Relaxed structures from a DFT study of the reaction N (adatom) + Si (top layer) → N (top layer) + Si (adatom) (an adatom's exchange into the top layer) on clean Si0.5Ge0.5(001)-2×1, strained to the lattice of Si (−2.0%)

They can include metastable forms and reference structures, such as a clean host or a free molecule. Learned potentials proposed many of the starting structures, and made any amorphous part.

A slab (Ge55H32NSi57, net moment 1 μB), relaxed in r2SCAN+rVV10 with the first 64 atoms held:
145
Lattice="15.3748 0 0 0 15.3748 0 0 0 22.5" pbc="T T F"
H 1.922 0.803 6.033
H 5.766 0.766 6
H 9.609 0.803 6.033
H 13.453 0.766 6
H 1.922 3.04 6.033
H 9.609 3.04 6.033
H 5.766 3.078 6
H 13.453 3.078 6
H 1.922 4.647 6.033
H 5.766 4.647 6.033
H 9.609 4.61 6
H 13.453 4.61 6
H 1.922 6.884 6.033
H 5.766 6.884 6.033
H 9.609 6.921 6
H 13.453 6.921 6
H 1.922 8.453 6
H 5.766 8.453 6
H 9.609 8.453 6
H 13.453 8.491 6.033
H 13.453 10.728 6.033
H 1.922 10.765 6
H 5.766 10.765 6
H 9.609 10.765 6
H 1.922 12.335 6.033
H 5.766 12.335 6.033
H 9.609 12.297 6
H 13.453 12.335 6.033
H 1.922 14.571 6.033
H 5.766 14.571 6.033
H 9.609 14.609 6
H 13.453 14.571 6.033
Si 1.922 1.922 7.018
Ge 5.766 1.922 7.018
Si 9.609 1.922 7.018
Ge 13.453 1.922 7.018
Si 1.922 5.766 7.018
Si 5.766 5.766 7.018
Ge 9.609 5.766 7.018
Ge 13.453 5.766 7.018
Ge 1.922 9.609 7.018
Ge 5.766 9.609 7.018
Ge 9.609 9.609 7.018
Si 13.453 9.609 7.018
Si 1.922 13.453 7.018
Si 5.766 13.453 7.018
Ge 9.609 13.453 7.018
Si 13.453 13.453 7.018
Si 0 1.922 8.424
Ge 3.844 1.922 8.424
Si 7.687 1.922 8.424
Ge 11.531 1.922 8.424
Ge 0 5.766 8.424
Si 3.844 5.766 8.424
Ge 7.687 5.766 8.424
Ge 11.531 5.766 8.424
Ge 0 9.609 8.424
Si 3.844 9.609 8.424
Si 7.687 9.609 8.424
Si 11.531 9.609 8.424
Ge 0 13.453 8.424
Ge 3.844 13.453 8.424
Si 7.687 13.453 8.424
Si 11.531 13.453 8.424
Si 7.665 0 9.788
Si 15.319 0.029 9.816
Ge 7.683 3.815 9.828
Si 11.604 3.839 9.815
Si 3.883 3.873 9.799
Ge 3.825 7.69 9.821
Ge 7.657 7.714 9.843
Ge 11.531 7.718 9.844
Si 15.356 7.686 9.831
Si 0.005 11.527 9.824
Ge 3.87 11.498 9.845
Si 7.699 11.533 9.761
Si 11.555 11.537 9.765
Ge 3.831 0 9.87
Ge 15.344 3.818 9.851
Ge 11.549 15.342 9.861
Si 9.622 11.543 11.067
Si 9.558 15.355 11.149
Si 1.85 0.036 11.15
Ge 1.975 3.847 11.19
Ge 9.678 3.808 11.157
Si 1.876 7.721 11.169
Si 9.588 7.735 11.181
Si 1.909 11.486 11.163
Ge 13.459 11.557 11.247
Ge 5.759 3.833 11.3
Si 13.437 3.797 11.286
Ge 5.732 7.702 11.336
Ge 13.472 7.705 11.309
Ge 5.847 11.535 11.282
Ge 5.786 15.369 11.311
Si 13.466 15.372 11.302
Si 1.919 1.901 12.541
Si 9.597 1.873 12.51
Ge 9.63 5.793 12.542
Si 1.925 9.598 12.547
Si 9.605 9.673 12.456
Si 9.589 13.42 12.452
Ge 1.908 13.453 12.495
Ge 1.944 5.829 12.605
Si 13.439 1.907 12.693
Ge 13.45 5.709 12.733
Si 13.451 9.651 12.695
Si 13.496 13.471 12.708
Ge 5.715 1.918 12.807
Ge 5.777 5.752 12.786
Ge 5.788 9.639 12.8
Ge 5.787 13.441 12.805
Si 0.021 9.626 13.995
Si 7.846 9.555 14.042
Ge 11.453 9.709 14.007
Ge 11.467 13.292 13.983
Ge 0.031 1.815 14.061
Ge 7.787 1.789 14.1
Si 3.69 2.005 14.092
Ge 11.461 2.039 14.051
Si 0.026 5.761 14.095
Si 3.748 9.753 14.059
Si 3.744 13.296 14.08
Si 7.835 13.547 14.059
Si 0.052 13.553 14.065
Ge 3.821 5.619 14.215
Ge 11.489 5.628 14.194
Ge 7.781 5.932 14.166
Si 10.546 7.687 14.81
Si 0.968 11.569 14.795
Si 8.726 11.552 14.811
Si 0.975 3.813 14.864
Ge 2.856 15.322 14.888
Ge 10.544 15.337 14.86
Ge 8.716 3.854 14.98
Si 3.243 7.727 15.093
Si 0.38 7.726 15.357
Si 8.342 7.811 15.584
Si 8.26 15.307 15.6
Si 11.023 3.785 15.681
Ge 3.237 11.516 15.68
Ge 11.005 11.516 15.697
Ge 0.476 15.333 15.7
Ge 3.233 3.747 15.767
N 1.901 7.734 16.024

A slab (Ge55H32NSi57, net moment 1 μB), relaxed in r2SCAN+rVV10 with the first 64 atoms held:
145
Lattice="15.3748 0 0 0 15.3748 0 0 0 22.5" pbc="T T F"
H 1.922 0.803 6.033
H 5.766 0.766 6
H 9.609 0.803 6.033
H 13.453 0.766 6
H 1.922 3.04 6.033
H 9.609 3.04 6.033
H 5.766 3.078 6
H 13.453 3.078 6
H 1.922 4.647 6.033
H 5.766 4.647 6.033
H 9.609 4.61 6
H 13.453 4.61 6
H 1.922 6.884 6.033
H 5.766 6.884 6.033
H 9.609 6.921 6
H 13.453 6.921 6
H 1.922 8.453 6
H 5.766 8.453 6
H 9.609 8.453 6
H 13.453 8.491 6.033
H 13.453 10.728 6.033
H 1.922 10.765 6
H 5.766 10.765 6
H 9.609 10.765 6
H 1.922 12.335 6.033
H 5.766 12.335 6.033
H 9.609 12.297 6
H 13.453 12.335 6.033
H 1.922 14.571 6.033
H 5.766 14.571 6.033
H 9.609 14.609 6
H 13.453 14.571 6.033
Si 1.922 1.922 7.018
Ge 5.766 1.922 7.018
Si 9.609 1.922 7.018
Ge 13.453 1.922 7.018
Si 1.922 5.766 7.018
Si 5.766 5.766 7.018
Ge 9.609 5.766 7.018
Ge 13.453 5.766 7.018
Ge 1.922 9.609 7.018
Ge 5.766 9.609 7.018
Ge 9.609 9.609 7.018
Si 13.453 9.609 7.018
Si 1.922 13.453 7.018
Si 5.766 13.453 7.018
Ge 9.609 13.453 7.018
Si 13.453 13.453 7.018
Si 0 1.922 8.424
Ge 3.844 1.922 8.424
Si 7.687 1.922 8.424
Ge 11.531 1.922 8.424
Ge 0 5.766 8.424
Si 3.844 5.766 8.424
Ge 7.687 5.766 8.424
Ge 11.531 5.766 8.424
Ge 0 9.609 8.424
Si 3.844 9.609 8.424
Si 7.687 9.609 8.424
Si 11.531 9.609 8.424
Ge 0 13.453 8.424
Ge 3.844 13.453 8.424
Si 7.687 13.453 8.424
Si 11.531 13.453 8.424
Si 7.678 -0.001 9.778
Si 15.322 0.03 9.808
Ge 15.328 3.811 9.845
Si 3.901 3.86 9.793
Ge 3.843 7.693 9.834
Si 15.344 7.684 9.821
Ge 3.849 11.495 9.814
Si 7.704 11.53 9.771
Si 11.566 11.524 9.764
Si 15.361 11.533 9.809
Ge 11.572 15.357 9.841
Ge 3.813 0.004 9.859
Ge 7.689 3.818 9.854
Si 11.585 3.839 9.852
Ge 7.666 7.718 9.86
Ge 11.513 7.727 9.863
Si 9.586 0.024 11.111
Ge 1.979 3.812 11.141
Si 1.871 7.717 11.139
Si 1.894 11.511 11.118
Si 9.641 11.563 11.07
Si 1.843 0.03 11.152
Ge 9.66 3.791 11.242
Si 9.576 7.802 11.236
Ge 5.802 11.494 11.243
Ge 5.776 0 11.268
Si 13.481 0.008 11.293
Ge 5.76 3.811 11.332
Si 13.44 3.797 11.313
Ge 13.468 7.703 11.313
Ge 13.467 11.549 11.263
Ge 5.755 7.711 11.38
Si 9.739 13.48 12.38
Si 1.925 1.899 12.528
Ge 1.917 5.788 12.528
Si 1.896 9.628 12.466
Si 9.563 9.739 12.544
Ge 1.889 13.445 12.495
Si 9.612 1.826 12.596
Ge 9.627 5.848 12.582
Si 13.409 1.899 12.709
Si 13.491 9.637 12.717
Ge 5.669 13.424 12.705
Si 13.48 13.483 12.693
Ge 5.741 1.86 12.833
Ge 5.732 5.741 12.817
Ge 13.504 5.722 12.763
Ge 5.765 9.664 12.863
Si 7.824 13.267 13.634
Ge 0.029 1.852 14.036
Si 0.089 9.537 13.996
Si 3.659 9.711 14.037
Ge 11.484 9.752 14.009
Ge 11.491 13.437 14.007
Ge 11.45 1.783 14.111
Si 3.692 1.982 14.083
Si 0.101 5.895 14.113
Si 3.712 13.263 14.094
Si 0.025 13.562 14.062
Ge 7.776 1.536 14.225
Ge 3.744 5.627 14.224
Ge 11.529 5.569 14.193
Ge 7.75 5.73 14.181
Si 7.809 9.862 14.172
Si 0.949 3.869 14.847
Si 2.791 7.696 14.811
Si 10.735 7.678 14.81
Si 0.924 11.558 14.779
Ge 2.838 15.306 14.89
Ge 8.788 3.644 15.033
Si 8.454 7.794 15.181
Si 8.875 11.778 15.184
Si 8.943 14.92 15.181
N 8.147 13.386 15.419
Si 0.563 7.755 15.512
Si 11.084 3.682 15.609
Ge 3.194 11.475 15.678
Ge 11.252 11.593 15.691
Ge 11.282 15.253 15.724
Ge 0.456 15.359 15.689
Ge 3.21 3.73 15.754

A slab (Ge55H32NSi57, net moment 1 μB), relaxed in r2SCAN+rVV10 with the first 64 atoms held:
145
Lattice="15.3748 0 0 0 15.3748 0 0 0 22.5" pbc="T T F"
H 1.922 0.803 6.033
H 5.766 0.766 6
H 9.609 0.803 6.033
H 13.453 0.766 6
H 1.922 3.04 6.033
H 9.609 3.04 6.033
H 5.766 3.078 6
H 13.453 3.078 6
H 1.922 4.647 6.033
H 5.766 4.647 6.033
H 9.609 4.61 6
H 13.453 4.61 6
H 1.922 6.884 6.033
H 5.766 6.884 6.033
H 9.609 6.921 6
H 13.453 6.921 6
H 1.922 8.453 6
H 5.766 8.453 6
H 9.609 8.453 6
H 13.453 8.491 6.033
H 13.453 10.728 6.033
H 1.922 10.765 6
H 5.766 10.765 6
H 9.609 10.765 6
H 1.922 12.335 6.033
H 5.766 12.335 6.033
H 9.609 12.297 6
H 13.453 12.335 6.033
H 1.922 14.571 6.033
H 5.766 14.571 6.033
H 9.609 14.609 6
H 13.453 14.571 6.033
Si 1.922 1.922 7.018
Ge 5.766 1.922 7.018
Si 9.609 1.922 7.018
Ge 13.453 1.922 7.018
Si 1.922 5.766 7.018
Si 5.766 5.766 7.018
Ge 9.609 5.766 7.018
Ge 13.453 5.766 7.018
Ge 1.922 9.609 7.018
Ge 5.766 9.609 7.018
Ge 9.609 9.609 7.018
Si 13.453 9.609 7.018
Si 1.922 13.453 7.018
Si 5.766 13.453 7.018
Ge 9.609 13.453 7.018
Si 13.453 13.453 7.018
Si 0 1.922 8.424
Ge 3.844 1.922 8.424
Si 7.687 1.922 8.424
Ge 11.531 1.922 8.424
Ge 0 5.766 8.424
Si 3.844 5.766 8.424
Ge 7.687 5.766 8.424
Ge 11.531 5.766 8.424
Ge 0 9.609 8.424
Si 3.844 9.609 8.424
Si 7.687 9.609 8.424
Si 11.531 9.609 8.424
Ge 0 13.453 8.424
Ge 3.844 13.453 8.424
Si 7.687 13.453 8.424
Si 11.531 13.453 8.424
Si 7.697 0.002 9.781
Si 15.344 0.028 9.809
Si 11.557 3.848 9.843
Ge 15.299 3.807 9.831
Si 3.849 3.865 9.78
Si 0.013 7.686 9.815
Ge 3.875 7.689 9.81
Ge 7.698 7.714 9.844
Ge 3.838 11.506 9.828
Si 7.672 11.527 9.788
Si 11.521 11.527 9.777
Si 15.348 11.537 9.808
Ge 3.877 -0.001 9.868
Ge 7.649 3.825 9.858
Ge 11.567 7.714 9.855
Ge 11.577 15.344 9.869
Si 1.89 0.033 11.121
Ge 1.926 3.81 11.14
Si 1.924 7.72 11.123
Si 1.87 11.519 11.128
Si 9.596 11.532 11.117
Si 9.584 0.009 11.152
Ge 9.632 3.834 11.232
Si 9.628 7.717 11.202
Ge 13.434 11.557 11.242
Ge 5.685 3.821 11.306
Si 13.413 3.782 11.287
Ge 5.783 7.696 11.336
Ge 13.526 7.692 11.31
Ge 5.777 11.542 11.289
Ge 5.84 15.373 11.314
Si 13.511 15.372 11.31
Si 1.933 1.886 12.511
Ge 1.929 5.797 12.51
Si 1.907 9.62 12.459
Si 9.565 9.625 12.507
Si 9.574 13.45 12.456
Ge 1.901 13.471 12.482
Si 9.616 1.874 12.559
Si 13.42 1.897 12.711
Ge 13.55 5.694 12.732
Ge 9.604 5.84 12.65
Si 13.546 9.648 12.681
Si 13.488 13.462 12.71
Ge 5.74 1.908 12.82
Ge 5.768 5.745 12.784
Ge 5.739 9.639 12.798
Ge 5.781 13.449 12.819
Ge 0.049 2.032 14.02
Si 3.671 9.52 14.027
Ge 11.544 9.622 13.963
Si 0.117 9.704 13.999
Si 0.051 13.273 14.046
Ge 11.456 13.61 13.989
Si 3.692 1.779 14.065
Ge 11.448 1.838 14.075
Si 0.13 5.613 14.117
Si 7.773 9.765 14.063
Si 7.838 13.328 14.067
Si 3.727 13.621 14.084
Ge 7.794 2.011 14.161
Ge 7.715 5.569 14.232
Ge 11.585 5.59 14.151
Ge 3.764 5.935 14.157
Si 0.964 7.675 14.78
Ge 2.809 11.575 14.842
Si 8.73 15.33 14.831
Ge 2.828 3.836 14.907
Ge 10.491 11.589 14.87
Ge 0.916 15.313 14.899
Si 10.993 7.64 15.111
Si 8.23 7.71 15.071
Si 10.733 3.73 15.319
Si 0.51 11.484 15.532
Si 0.529 3.818 15.606
Si 3.163 7.795 15.578
Si 8.215 11.534 15.595
Ge 3.292 0.01 15.717
Ge 11.003 15.355 15.695
Ge 8.297 3.771 15.887
N 9.607 7.699 15.984

A slab (Ge55H32NSi57, net moment 1 μB), relaxed in r2SCAN+rVV10 with the first 64 atoms held:
145
Lattice="15.3748 0 0 0 15.3748 0 0 0 22.5" pbc="T T F"
H 1.922 0.803 6.033
H 5.766 0.766 6
H 9.609 0.803 6.033
H 13.453 0.766 6
H 1.922 3.04 6.033
H 9.609 3.04 6.033
H 5.766 3.078 6
H 13.453 3.078 6
H 1.922 4.647 6.033
H 5.766 4.647 6.033
H 9.609 4.61 6
H 13.453 4.61 6
H 1.922 6.884 6.033
H 5.766 6.884 6.033
H 9.609 6.921 6
H 13.453 6.921 6
H 1.922 8.453 6
H 5.766 8.453 6
H 9.609 8.453 6
H 13.453 8.491 6.033
H 13.453 10.728 6.033
H 1.922 10.765 6
H 5.766 10.765 6
H 9.609 10.765 6
H 1.922 12.335 6.033
H 5.766 12.335 6.033
H 9.609 12.297 6
H 13.453 12.335 6.033
H 1.922 14.571 6.033
H 5.766 14.571 6.033
H 9.609 14.609 6
H 13.453 14.571 6.033
Si 1.922 1.922 7.018
Ge 5.766 1.922 7.018
Si 9.609 1.922 7.018
Ge 13.453 1.922 7.018
Si 1.922 5.766 7.018
Si 5.766 5.766 7.018
Ge 9.609 5.766 7.018
Ge 13.453 5.766 7.018
Ge 1.922 9.609 7.018
Ge 5.766 9.609 7.018
Ge 9.609 9.609 7.018
Si 13.453 9.609 7.018
Si 1.922 13.453 7.018
Si 5.766 13.453 7.018
Ge 9.609 13.453 7.018
Si 13.453 13.453 7.018
Si 0 1.922 8.424
Ge 3.844 1.922 8.424
Si 7.687 1.922 8.424
Ge 11.531 1.922 8.424
Ge 0 5.766 8.424
Si 3.844 5.766 8.424
Ge 7.687 5.766 8.424
Ge 11.531 5.766 8.424
Ge 0 9.609 8.424
Si 3.844 9.609 8.424
Si 7.687 9.609 8.424
Si 11.531 9.609 8.424
Ge 0 13.453 8.424
Ge 3.844 13.453 8.424
Si 7.687 13.453 8.424
Si 11.531 13.453 8.424
Ge 3.834 0.006 9.847
Si 7.689 0.001 9.768
Si 15.334 0.028 9.803
Si 11.545 3.834 9.845
Ge 15.286 3.815 9.842
Si 3.867 3.864 9.806
Si 0.013 7.689 9.826
Ge 3.899 7.695 9.829
Ge 3.819 11.499 9.828
Si 7.674 11.533 9.772
Si 11.55 11.522 9.753
Si 15.335 11.531 9.819
Ge 11.589 15.349 9.842
Ge 7.634 3.812 9.851
Ge 7.727 7.719 9.865
Ge 11.569 7.722 9.869
Si 9.62 11.493 11.043
Si 1.866 0.033 11.125
Ge 1.925 3.815 11.143
Si 1.934 7.721 11.127
Si 1.858 11.511 11.142
Si 9.597 15.352 11.097
Ge 9.603 3.751 11.213
Ge 5.795 0.03 11.257
Si 13.502 0.001 11.299
Si 13.39 3.821 11.309
Si 9.648 7.735 11.251
Ge 13.529 7.713 11.337
Ge 5.775 11.506 11.269
Ge 13.425 11.529 11.272
Ge 5.716 3.834 11.366
Ge 5.821 7.72 11.378
Si 9.668 13.407 12.342
Si 1.919 1.887 12.51
Ge 1.929 5.799 12.518
Si 1.917 9.613 12.479
Si 9.654 9.693 12.534
Ge 1.851 13.473 12.486
Si 9.567 1.786 12.559
Ge 9.632 5.752 12.573
Si 13.422 1.913 12.685
Ge 5.612 13.463 12.716
Si 13.442 13.469 12.703
Ge 13.505 5.73 12.791
Si 13.476 9.635 12.767
Ge 5.739 1.87 12.86
Ge 5.803 5.781 12.858
Ge 5.805 9.673 12.88
Si 7.763 13.543 13.636
Ge 11.45 1.799 14.043
Ge 0.035 2.046 14.018
Si 0.104 9.702 14.005
Ge 11.41 13.487 13.983
Si 3.668 1.768 14.074
Si 0.126 5.637 14.125
Si 3.69 9.524 14.056
Ge 11.474 9.718 14.1
Si 7.892 9.903 14.133
Si 0 13.281 14.051
Si 3.655 13.632 14.105
Ge 7.812 1.694 14.219
Ge 7.818 5.673 14.25
Ge 3.762 5.948 14.182
Ge 11.506 5.892 14.198
Si 0.968 7.692 14.807
Ge 2.829 3.84 14.912
Si 10.568 3.838 14.884
Si 8.777 7.811 14.883
Ge 2.785 11.565 14.856
Ge 0.874 15.319 14.905
Si 8.996 11.852 15.206
Si 8.904 15.023 15.204
N 8.186 13.398 15.38
Si 0.487 11.488 15.529
Si 0.529 3.831 15.602
Si 3.167 7.802 15.609
Si 10.973 7.819 15.552
Ge 3.25 0.02 15.743
Ge 11.331 11.632 15.723
Ge 11.251 15.301 15.749
Ge 8.33 3.709 15.804

A slab (Ge55H32NSi57, net moment 1 μB), relaxed in r2SCAN+rVV10 with the first 64 atoms held:
145
Lattice="15.3748 0 0 0 15.3748 0 0 0 22.5" pbc="T T F"
H 1.922 0.803 6.033
H 5.766 0.766 6
H 9.609 0.803 6.033
H 13.453 0.766 6
H 1.922 3.04 6.033
H 9.609 3.04 6.033
H 5.766 3.078 6
H 13.453 3.078 6
H 1.922 4.647 6.033
H 5.766 4.647 6.033
H 9.609 4.61 6
H 13.453 4.61 6
H 1.922 6.884 6.033
H 5.766 6.884 6.033
H 9.609 6.921 6
H 13.453 6.921 6
H 1.922 8.453 6
H 5.766 8.453 6
H 9.609 8.453 6
H 13.453 8.491 6.033
H 13.453 10.728 6.033
H 1.922 10.765 6
H 5.766 10.765 6
H 9.609 10.765 6
H 1.922 12.335 6.033
H 5.766 12.335 6.033
H 9.609 12.297 6
H 13.453 12.335 6.033
H 1.922 14.571 6.033
H 5.766 14.571 6.033
H 9.609 14.609 6
H 13.453 14.571 6.033
Si 1.922 1.922 7.018
Ge 5.766 1.922 7.018
Si 9.609 1.922 7.018
Ge 13.453 1.922 7.018
Si 1.922 5.766 7.018
Si 5.766 5.766 7.018
Ge 9.609 5.766 7.018
Ge 13.453 5.766 7.018
Ge 1.922 9.609 7.018
Ge 5.766 9.609 7.018
Ge 9.609 9.609 7.018
Si 13.453 9.609 7.018
Si 1.922 13.453 7.018
Si 5.766 13.453 7.018
Ge 9.609 13.453 7.018
Si 13.453 13.453 7.018
Si 0 1.922 8.424
Ge 3.844 1.922 8.424
Si 7.687 1.922 8.424
Ge 11.531 1.922 8.424
Ge 0 5.766 8.424
Si 3.844 5.766 8.424
Ge 7.687 5.766 8.424
Ge 11.531 5.766 8.424
Ge 0 9.609 8.424
Si 3.844 9.609 8.424
Si 7.687 9.609 8.424
Si 11.531 9.609 8.424
Ge 0 13.453 8.424
Ge 3.844 13.453 8.424
Si 7.687 13.453 8.424
Si 11.531 13.453 8.424
Si 15.317 0.029 9.814
Ge 7.673 3.821 9.843
Ge 15.323 3.814 9.844
Si 3.901 3.871 9.8
Ge 3.808 7.68 9.802
Ge 11.547 7.708 9.834
Si 15.345 7.683 9.82
Si -0.001 11.536 9.808
Ge 3.861 11.51 9.817
Si 7.706 11.527 9.763
Si 11.582 11.54 9.755
Si 7.674 15.37 9.803
Si 11.576 3.854 9.851
Ge 7.676 7.718 9.851
Ge 11.529 15.338 9.875
Ge 3.845 15.367 9.885
Si 9.654 11.561 11.039
Si 1.849 0.024 11.147
Ge 1.974 3.807 11.14
Si 1.864 7.709 11.144
Si 1.906 11.512 11.119
Ge 9.637 3.84 11.224
Si 9.623 7.735 11.183
Ge 5.814 11.55 11.249
Si 9.545 15.329 11.2
Si 13.461 0.008 11.299
Ge 5.762 3.839 11.345
Si 13.433 3.825 11.312
Ge 5.715 7.673 11.299
Ge 13.477 7.702 11.314
Ge 13.481 11.561 11.256
Ge 5.806 15.34 11.347
Si 9.748 9.693 12.4
Si 1.919 1.891 12.523
Si 9.582 1.87 12.541
Ge 1.905 5.779 12.533
Si 1.898 9.625 12.463
Ge 1.905 13.444 12.498
Si 9.564 13.374 12.498
Ge 9.584 5.849 12.628
Si 13.427 1.919 12.693
Ge 5.636 9.626 12.714
Si 13.514 9.648 12.7
Si 13.486 13.486 12.703
Ge 5.724 1.9 12.834
Ge 13.472 5.736 12.785
Ge 5.753 5.791 12.841
Ge 5.82 13.388 12.856
Si 7.797 9.605 13.637
Ge 0.034 1.868 14.037
Si 0.098 9.553 13.991
Ge 11.538 9.743 14.017
Ge 11.468 13.297 13.983
Ge 7.788 1.72 14.149
Si 3.681 1.988 14.083
Ge 11.454 2.043 14.07
Si 0.082 5.912 14.119
Si 3.644 9.706 14.051
Si 3.743 13.261 14.083
Si 7.873 13.264 14.148
Si 0.037 13.576 14.066
Ge 3.741 5.631 14.216
Ge 11.464 5.705 14.185
Ge 7.718 5.987 14.322
Si 0.946 3.892 14.847
Si 2.778 7.689 14.818
Si 0.936 11.574 14.779
Ge 2.852 15.299 14.883
Ge 10.546 15.329 14.873
Ge 8.725 3.835 15.043
Si 8.748 8.067 15.154
Si 8.868 11.265 15.163
Si 11.061 7.783 15.263
N 8.116 9.7 15.432
Si 0.552 7.772 15.515
Si 11.033 3.831 15.646
Si 8.283 15.17 15.601
Ge 3.204 11.489 15.679
Ge 11.232 11.524 15.732
Ge 0.471 15.373 15.687
Ge 3.204 3.736 15.752

A slab (Ge55H32NSi57, net moment 1 μB), relaxed in r2SCAN+rVV10 with the first 64 atoms held:
145
Lattice="15.3748 0 0 0 15.3748 0 0 0 22.5" pbc="T T F"
H 1.922 0.803 6.033
H 5.766 0.766 6
H 9.609 0.803 6.033
H 13.453 0.766 6
H 1.922 3.04 6.033
H 9.609 3.04 6.033
H 5.766 3.078 6
H 13.453 3.078 6
H 1.922 4.647 6.033
H 5.766 4.647 6.033
H 9.609 4.61 6
H 13.453 4.61 6
H 1.922 6.884 6.033
H 5.766 6.884 6.033
H 9.609 6.921 6
H 13.453 6.921 6
H 1.922 8.453 6
H 5.766 8.453 6
H 9.609 8.453 6
H 13.453 8.491 6.033
H 13.453 10.728 6.033
H 1.922 10.765 6
H 5.766 10.765 6
H 9.609 10.765 6
H 1.922 12.335 6.033
H 5.766 12.335 6.033
H 9.609 12.297 6
H 13.453 12.335 6.033
H 1.922 14.571 6.033
H 5.766 14.571 6.033
H 9.609 14.609 6
H 13.453 14.571 6.033
Si 1.922 1.922 7.018
Ge 5.766 1.922 7.018
Si 9.609 1.922 7.018
Ge 13.453 1.922 7.018
Si 1.922 5.766 7.018
Si 5.766 5.766 7.018
Ge 9.609 5.766 7.018
Ge 13.453 5.766 7.018
Ge 1.922 9.609 7.018
Ge 5.766 9.609 7.018
Ge 9.609 9.609 7.018
Si 13.453 9.609 7.018
Si 1.922 13.453 7.018
Si 5.766 13.453 7.018
Ge 9.609 13.453 7.018
Si 13.453 13.453 7.018
Si 0 1.922 8.424
Ge 3.844 1.922 8.424
Si 7.687 1.922 8.424
Ge 11.531 1.922 8.424
Ge 0 5.766 8.424
Si 3.844 5.766 8.424
Ge 7.687 5.766 8.424
Ge 11.531 5.766 8.424
Ge 0 9.609 8.424
Si 3.844 9.609 8.424
Si 7.687 9.609 8.424
Si 11.531 9.609 8.424
Ge 0 13.453 8.424
Ge 3.844 13.453 8.424
Si 7.687 13.453 8.424
Si 11.531 13.453 8.424
Si 15.336 0.026 9.812
Ge 15.292 3.811 9.836
Si 3.865 3.872 9.802
Si 11.543 3.851 9.846
Si 0.01 7.687 9.816
Ge 3.86 7.68 9.797
Ge 11.586 7.708 9.839
Ge 3.818 11.509 9.822
Si 7.673 11.53 9.771
Si 11.55 11.543 9.756
Si 15.341 11.537 9.814
Si 7.699 15.371 9.791
Ge 7.636 3.823 9.853
Ge 7.716 7.716 9.851
Ge 11.56 15.334 9.881
Ge 3.88 15.369 9.877
Si 9.618 11.589 11.047
Si 1.885 0.032 11.12
Ge 1.925 3.811 11.141
Si 1.918 7.719 11.125
Si 1.862 11.518 11.139
Ge 9.604 3.846 11.225
Si 9.669 7.747 11.188
Si 9.569 15.344 11.189
Si 13.397 3.801 11.296
Ge 5.766 7.66 11.304
Ge 13.529 7.704 11.317
Ge 5.766 11.545 11.256
Ge 13.436 11.561 11.26
Ge 5.849 15.353 11.334
Si 13.5 15.36 11.316
Ge 5.709 3.846 11.358
Si 9.736 9.72 12.397
Si 1.927 1.885 12.511
Si 9.588 1.873 12.536
Ge 1.917 5.797 12.511
Si 1.896 9.614 12.47
Si 9.599 13.409 12.517
Ge 1.897 13.476 12.487
Ge 9.559 5.856 12.634
Si 13.424 1.904 12.693
Ge 5.637 9.618 12.719
Si 13.513 9.647 12.707
Si 13.445 13.467 12.74
Ge 5.73 1.897 12.834
Ge 13.527 5.713 12.753
Ge 5.793 13.4 12.837
Ge 5.794 5.787 12.871
Si 7.796 9.493 13.633
Ge 0.044 2.028 14.021
Si 0.097 9.702 14.004
Ge 11.53 9.777 14.015
Si 0.034 13.273 14.041
Si 3.68 1.768 14.075
Ge 11.448 1.806 14.058
Si 0.119 5.622 14.12
Ge 11.537 5.792 14.149
Si 3.645 9.499 14.06
Si 7.833 13.13 14.141
Ge 11.421 13.422 14.06
Si 3.727 13.606 14.085
Ge 7.801 1.901 14.154
Ge 3.741 5.939 14.173
Ge 7.775 5.78 14.35
Si 0.949 7.682 14.796
Ge 2.799 11.569 14.849
Ge 2.816 3.829 14.91
Si 10.533 3.812 14.897
Si 8.763 15.177 14.874
Ge 0.906 15.305 14.902
Si 8.652 7.975 15.144
Si 10.978 7.815 15.223
Si 8.923 11.201 15.21
N 8.115 9.68 15.421
Si 0.501 11.486 15.527
Si 0.519 3.82 15.602
Si 3.144 7.781 15.617
Ge 11.269 11.561 15.736
Ge 11.029 15.303 15.676
Ge 3.286 15.371 15.722
Ge 8.306 3.766 15.839
